Calculated properties

silver(III) oxide (Fdd2), -3% (100) biaxial strain / r2SCAN0 / theoretical energy band gap 2.9 eV